a single Ta adatom on Au(111) under 3% of biaxial tension; transition-state theory on r2SCAN+rVV10 (remark: not checked against measurements; a lower site may have been missed; the adatom is metastable, as it's lower once it enters or rearranges the surface; the prefactor is assumed, and may be tenfold off; only a scale, as the barrier is under 3 kT); surface exchange rate per path for the adatom at 25 °C: 3.5e+12 s⁻¹; surface exchange rate per path for the adatom at 100 °C: 4.9e+12 s⁻¹; surface exchange rate per path for the adatom at 250 °C: 7.8e+12 s⁻¹; surface exchange rate per path for the adatom at 400 °C: 1.1e+13 s⁻¹
cobalt adatom on silver (100); transition-state theory on PBEsol with r2SCAN+rVV10's prefactor (remark: the same calculation in r2SCAN+rVV10 missed its lab check on barriers; the prefactor is assumed, and may be tenfold off); surface exchange rate per path for the adatom at 25 °C: 20000 s⁻¹; surface exchange rate per path for the adatom at 100 °C: 930000 s⁻¹; surface exchange rate per path for the adatom at 250 °C: 7.2e+07 s⁻¹; surface exchange rate per path for the adatom at 400 °C: 8e+08 s⁻¹